DFT results

Within HSE06, a neutral vacancy on the O sublattice (site 1 of 4) in BaThP2O8 (C2/c) (periodic cell with 48 atoms) is found to have a calculated widest gap near the Fermi level of 5.304 eV and a calculated gap between filled and empty levels of 5.304 eV.
Within PBEsol+D3(BJ), substitutional Te on the Se site (site 1 of 7) in a sheet of ordered In0.25Ga0.75Se0.875S0.125 (1 in every 14 substituted) is found to have a calculated widest gap near the Fermi level of 1.615 eV and a calculated gap between filled and empty levels of 1.615 eV.
Within HSE06, substitutional Ge on the C site in silver potassium carbonate (KAgCO3) (Pcca) (with 12.5% germanium) is found to have a calculated widest gap near the Fermi level of 3.573 eV and a calculated gap between filled and empty levels of 3.573 eV.
Within PBE0, substitutional Bi on the Te site in K2HgTe2 (Ibam) (1 in every 12 substituted) is found to have a calculated widest gap near the Fermi level of 1.612 eV, a calculated gap between filled and empty levels of 1.612 eV, a net spin moment of the cell of 1 μB and a largest spin moment on one atom of 0.397 μB.